DFT results

At the r2SCAN level, Ni₃Sn₂Sb (Cmcm) shows a bulk elastic modulus of 128 GPa.
At the HSE06 level, tetragonal thallium indium ditelluride shows a computed band gap of 1.15 eV. In the lab, it shows a band gap of 0.86 eV (indirect).
According to r2SCAN+rVV10, wadsleyite (Mg2SiO4) (Imma) has a magnetic moment of 0.00 Bohr magnetons per atom.
At the r2SCAN+rVV10 level, chalcopyrite magnesium germanium arsenide shows a cell volume per atom of 24.4 Å³ per atom.
At the r2SCAN level, the (021) face of Fe₂Co₅Ge (Pbam) (remark: perhaps lowered by a distortion) shows a surface energy per unit area of 2.24 J m⁻².
At the G0W0@r2SCAN level, HgGa₄Sb₄Te (R3m) shows a computed G₀W₀ quasiparticle band gap of 0.44 eV.
According to r2SCAN, the (112) face of Cu₆Al₅ (Cmmm) has a work function of 4.46 eV.
At the r2SCAN level, calcium orthovanadate (C2/c) shows a cell volume per atom of 12.6 Å³ per atom.
At the r2SCAN level, SrZn₂O₃ (Immm) shows an electronic part of the relative permittivity at the r²SCAN level of 4.14.
At the r2SCAN level, Zr₅₄Os₁₇ (Immm) shows a magnetic moment of 0.00 Bohr magnetons per atom.
According to r2SCAN, boron subphosphide (R-3m) has a computed band gap of 2.67 eV. When it is measured, the band gap is 3.4 eV (rhombohedral, 298 K, indirect).
At the r2SCAN+rVV10 level, a neutral indium monovacancy in In₂SnSe (I-42d) shows a change in total supercell magnetisation on introducing a vacancy of 0.00 μB.
At the r2SCAN+rVV10 level, BaAg₂Te₂ (Pnma) shows a ρ_calc of 6.81 g/cm³, a formation energy ΔEcp relative to the most competing phases of -23 meV per atom and a cohesive energy Ec of 3.63 eV atom⁻¹.
At the r2SCAN+rVV10 level, the (010) surface of K2CdTe2 (Ibam) shows an IP of 4.31 eV.
According to r2SCAN+rVV10, a neutral bismuth monovacancy in BiInSe₃ (Pnma) has a change in total supercell magnetisation on introducing a vacancy of 1 μB.
According to r2SCAN, ordered ScTe₀.₅Se₀.₅ (R3m) has a ρ_calc of 5.43 g/cm³, a formation energy ΔEcp relative to the most competing phases of 43 meV per atom, a cohesive energy Ec of 4.78 eV atom⁻¹ and a density of states at the Fermi energy of 0.12 per eV per atom.